DFT results

Compound	Symmetry	System	Functional	Remark	Result
rhombohedral Sb2S2Se	R-3m	(0001) in-plane biaxial strain of -1.5%	rVV10	-	cell volume per atom 25.8 A^3/atom
monoclinic In2S2Te	Cc	-	DFT-PBEsol	-	electron effective mass 0.16 mₑ
Ga2TeSe	P-6m2	+2.4% uniaxial strain along [11-20], other dimensions held	HSE06+D3	-	avg. NN distance rNN 2.510 angstrom; d_min(Se–first shell) 2.510 angstrom; largest Se–ligand distance in the first coordination shell 2.532 angstrom
rhombohedral GaTi2C	R3m	-	DFT-PBEsol	without LO-TO splitting	top zone-centre optical mode 668 cm⁻¹
tetragonal CuZrHf4	P4/mmm	-	rev-vdW-DF2	-	DOS within ~0.2 eV of EF 1.066 states/eV per atom
tetragonal Cd2InTlF4Cl2	I4mm	2 GPa	DFT-PBEsol	-	static dielectric constant κ 20.6
cubic RhRuReGe	F-43m	-	WC	-	DOS within ~0.2 eV of EF 1.832 states/eV per atom; avg. Fermi velocity vF 1.813 10⁵ m/s
rhombohedral PtMnBr6	R-3	-	hybrid DFT (HSE06)	doubtful: two programs disagree under PBEsol	calculated density 5.630 g/cm³
rhombohedral GaIn3LuN5	R3m	-	PET-OMAD-S (machine-learned potential)	-	E_f -0.36 eV/atom
tetragonal Hg2Cd3SeTe4	I-4m2	-	PET-OMat-S+D3(BJ) (machine-learned potential)	-	cell volume per atom 33.7 A^3/atom
C15 Cr2Ta	-	+2% axial strain in the [111] direction	DFT (r2SCAN)	-	lowest Γ-point phonon frequency excluding acoustic modes (imaginary reported as negative) 147.9 cm⁻¹
monoclinic SeO2	C2/c	-	PET-OMat-S+D3(BJ) (machine-learned potential)	-	lowest Γ-point phonon frequency excluding acoustic modes (imaginary reported as negative) 98.03 cm⁻¹
Pt2NiAl	P4/mmm	-	DFT (r2SCAN)	-	lowest Γ-point phonon frequency excluding acoustic modes (imaginary reported as negative) 83.83 cm⁻¹
monoclinic In2Al2PAs3	C2/m	(001) in-plane biaxial strain of +2.4%	DFT (r2SCAN)	-	cell volume per atom 20.7 A^3/atom
tetragonal GaFe3Si2	P4/mmm	-	DFT (r2SCAN)	-	cell volume per atom 10.6 A^3/atom
orthorhombic Ba2Sb2O7	Imma	-	hybrid DFT (HSE06)	-	lowest Γ-point phonon frequency excluding acoustic modes (imaginary reported as negative) 38.18 cm⁻¹
trigonal Pd2SrRaO6	P3m1	-	DFT (LDA)	doubtful: it includes the strain energy of another functional's geometry	E_f -1.78 eV/atom
trigonal AlYN2	P3m1	-	MVS	-	electron effective mass 0.27 mₑ
trigonal ZrTiSSe3	P3m1	-	rVV10	-	elastic tensor component C33 41.07 GPa; elastic tensor component C44 3.08 GPa; polycrystalline Poisson's ratio ν (Hill average) 0.344
tetragonal In4AuCu	P4/mmm	-	DFT-PBEsol	without LO-TO splitting	top zone-centre optical mode 166 cm⁻¹
2H-SiC	P63mc	+2.4% biaxial strain in the (11-20) plane, other dimensions held	PET-MAD-S 1.6 (machine-learned potential)	-	elastic strain energy 19.28 meV per atom; average in-plane stress (tensile positive) 11.92 GPa
orthorhombic BaAsF	Cmcm	biaxially strained by +2% in the (001) plane, cell otherwise fixed	r2SCAN+SOC	-	elastic strain energy 6.389 meV per atom; average in-plane stress (tensile positive) 2.032 GPa
orthorhombic AlIn4P4Sb	Imm2	-0.75% axial strain in the [010] direction	DFT-PBEsol	-	theoretical VBM–CBM gap 0.24 eV
hexagonal AuGe	P6_3/mmc	-	vdW-DF3-opt1	-	theoretical VBM–CBM gap 0.00 eV
cubic AlCo3	Fm-3m	-	WC	-	net magnetic moment μ 1.02 μB/atom
Cs2K2OAt2	I4/mmm	-	PET-MAD-S 1.6+D3(BJ) (machine-learned potential)	-	Hill-averaged shear modulus GH 5.36 GPa; Young's modulus (Voigt–Reuss–Hill average) 13.65 GPa; elastic tensor component C11 16.21 GPa; elastic tensor component C12 9.65 GPa; elastic tensor component C13 4.26 GPa; elastic tensor component C33 21.38 GPa
tetragonal GaCu4Fe3	P4/mmm	-	SevenNet-0 (machine-learned potential)	-	Hill-averaged shear modulus GH 53.90 GPa; Young's modulus (Voigt–Reuss–Hill average) 144.8 GPa; elastic tensor component C11 200.2 GPa; elastic tensor component C12 162.1 GPa; elastic tensor component C13 107.8 GPa; elastic tensor component C33 227.5 GPa
monoclinic GeSe2O6	P2_1/c	(100) in-plane biaxial strain of +0.5%	MACE-MPA-0+D3(BJ) (machine-learned potential)	doubtful: it relaxed to a cell whose proportions differ from the given one's by over 8%	elastic strain energy 0.171 meV per atom; average in-plane stress (tensile positive) 0.388 GPa
tetragonal NbGaO4	I-4m2	-	DFT-PBEsol	-	elastic tensor component C13 143.6 GPa; elastic tensor component C33 187.4 GPa; elastic tensor component C44 34.01 GPa; polycrystalline Poisson's ratio ν (Hill average) 0.378; polycrystalline longitudinal sound velocity 6.888 km/s; speed of sound (shear waves, polycrystal) 3.049 km/s
Cu4Ta3NbO12	C2	-	MACE-MPA-0 (machine-learned potential)	-	speed of sound (shear waves, polycrystal) 1.992 km/s; Debye characteristic temperature from elastic data 271.5 K
orthorhombic La2AsSe	Pmmn	-	DFT-PBEsol	without LO-TO splitting	top zone-centre optical mode 181 cm⁻¹
monoclinic Sn2Cu2Sr	C2/m	+2% [001] uniaxial strain, lateral dimensions fixed	hybrid DFT (HSE06)	without LO-TO splitting	top zone-centre optical mode 186 cm⁻¹